First-principles data

Calculations on an O atom (of a hydroxyl; neighbours Ga at 1.88 Å (which has 4 O), Zn at 2.02 Å (4 O); H at 0.980 Å; 0.98 Å from the defect) at interstitial H (charge +1; as a hydroxyl; nearest metals Ga at 2.4 Å, Zn at 2.4 Å, Ga at 2.6 Å, Ga at 3.1 Å and Ga at 3.3 Å) in non-crystalline Ga-Zn oxide of metal composition Ga:Zn = 2:1 with r2SCAN meta-GGA (remark: not checked against measurements; a learned potential made the glass; without the cell's charged background, about 0.2 eV higher per unit of positive charge; with the core hole its sign may differ) yield an initial-state O 1s binding-energy shift (relative to its element's mean in the defect-free film) of 0.95 eV and an initial-state O 1s binding-energy shift (relative to the same atom without the defect) of 1.39 eV. Calculations on the aqueous cleavage of the Si-N bond of SiCl(OH)2-NHSiH3 (a cluster model of nitride with leftover Cl) by F⁻ (3 further explicit waters, etchant at 1 mol/L, associative path) with r2SCAN-D4/SMD//B3LYP-D4 (remark: this method missed its lab check; ωB97M-V's Si-N barriers are far below those from measured etch rates) yield a Gibbs energy barrier at 25 °C (largest rise from the reactants or any minimum reached first) of 62.8 kJ/mol and a log10 of the Eyring rate per bond in s⁻¹ (25 °C, 1 mol/L of etchant) of 1.8. With HSE06 hybrid DFT, we obtain for V_O near the Al2O3/Si(001) interface (interface 2 (bottom Si(001) face against a-Al2O3), d = 6.7 Å into the Al2O3, site bonded to 3 Al atoms) (remark: one site in one model) a net spin moment (charge state +1) of 1 μB, a shortest distance across the vacancy, Al-Al (charge state +1) of 2.97 Å and a largest Hirshfeld spin of one atom, on Al (charge state +1) of 0.39 μB. With r2SCAN+rVV10//rev-vdW-DF2, we obtain for the cleavage of N2H4* into NH2NH* and H* on the (111) face of iridium predosed with 2.5 Me-amd per square nanometre (1.61 nm² cell, Me-amd: N,N'-dimethylacetamidinate) (remark: not checked against measurements) a reaction energy (each species adsorbed separately) of -0.33 eV. With PBEsol (partly with r2SCAN force constants) + T-matrix and Boltzmann transport, we obtain for the point defect C_Te in cubic TeZn [F-43m, no. 216] (1E20 defects/cc, defect charge -2, free-carrier scattering off) (remark: the same calculation in r2SCAN missed its lab check on dopants that give free carriers; the defect's scattering is probably a little low) a mean phonon-defect scattering rate (0.5 THz) of 0.16 ns⁻¹, a mean phonon-defect scattering rate (1 THz) of 3.1 ns⁻¹, a mean phonon-defect scattering rate (1.5 THz) of 40 ns⁻¹ and a mean phonon-defect scattering rate (2 THz) of 87 ns⁻¹. With HSE06 hybrid DFT, we obtain for Au on Mo's site in 2H-MoSe2 [P63/mmc] (remark: this charge state isn't settled) a distance from the Au atom to its nearest neighbour, Se (charge -2) of 2.44 Å and a displacement of the Au atom from the lattice site (charge -2) of 0.61 Å. With rev-vdW-DF2, we obtain for the band of the O-H stretch of hydrogen-bonded OH bonded to Ga (one mode per cell) at the reacting site after the step O-H* + Si(OEt)4 → O-Si(OEt)3* + EtOH on amorphous InGaZnO4 with 6.9 OH per nm² (1.2 nm² cell) (remark: such values missed their lab check in r2SCAN+rVV10; one small patch, and a learned potential made the glass; the product may have lower forms) a harmonic wavenumber of 3482 cm-1. With r2SCAN on HSE06 geometries, we obtain for the C_B–N_B complex in hexagonal BN (at the measured lattice, charge 0, spin 1/2, about C1 symmetry, nucleus: N with 1 N at 1.40 Å and 2 B at 1.43 to 1.47 Å, 1.4 Å from the atom with the most spin) (remark: in a test radical the isotropic part was over 25% off the all-electron value) an isotropic ¹⁴N hyperfine coupling a of -0.56 MHz and an axial ¹⁴N hyperfine coupling b (A∥ = a + 2b) of 2.48 MHz. With DFT (PBEsol), we obtain for the band of the symmetric Si-Cl stretch of Cl bonded to Si (one mode per cell) at the reacting site after the step SiHCl3(g) → SiHCl2* + Cl* (at two bonded surface atoms (bare Ge and bare Ge)) on Si(110) surface with all other sites capped by H (computational cell 1.3 nm² in area) (remark: the product may have lower forms) a mean length of the stretching bonds of 2.058 Å. Calculations on dissolved Hf in VN [P-6m2] (rich limits set by the pure elements or spontaneous vacancies, ignoring other compounds) with RPBE on r2SCAN geometries (remark: the same calculation in r2SCAN missed its lab check; this route is in doubt) yield an equilibrium activation energy of diffusion by V vacancies, from its most stable site (V-rich) of 5.89 eV and an equilibrium activation energy of diffusion by V vacancies, from its most stable site (N-rich) of 3.94 eV. Calculations on vacancy-mediated Na diffusion in cubic Au [Fm-3m, no. 225] (on the Au sublattice, in a pair with one Au vacancy) with PBEsol on r2SCAN geometries (remark: not checked against measurements) yield a migration barrier (in all three dimensions) of 0.62 eV, a top of the highest hop in which the guest moves (above the lowest guest-vacancy pair) of 0.30 eV and a solute-vacancy binding energy (positive if they attract) of 0.01 eV. Calculations on the In_Hf–H_i complex in baddeleyite-type HfO2 (spin-polarized, total moment 1 μB at charge state +1 and 0 μB at charge state 0) with HSE06 hybrid DFT (remark: such energies were too low in their lab check) yield a vertical emission energy if radiative (electron capture at charge +1) of 3.78 eV.